DFT results

Within r2SCAN, a native N interstitial (N_i) in aluminum nitride (AlN) (charge state 0, Cs symmetry) is found to have a N–N bond length at the defect of 1.378 Å and a net spin magnetic moment of 1 Bohr magnetons.